DFT results

LaLiTe2 in P-3m1; PBEsol; bulk modulus B 30 GPa
Mn6Se4TeS in Cm; LDA; magnetic moment 2.49 Bohr magnetons per atom
NiRhZr6 in Pm-3; HSE06; lowest q = 0 optical phonon frequency ν_opt (minus sign if imaginary) 79.46 cm-1
NbZr in Pm-3m; PBEsol; computed E_g 0.00 eV